Within RPBE, diffusion of sulfur atoms along the Σ9 coincidence-site-lattice symmetric tilt boundary (114)[11̄0] in fcc copper (remark: the same calculation in r2SCAN missed its lab check) is found to have an E(substitutional S) − E(most stable S state there) of 0.00 eV, an energy of the S_Cu–v_Cu pair above the most favourable S configuration there of 0.41 eV and a relative energy of the S interstitial or interstitialcy, referenced to the most stable S state there of 0.71 eV.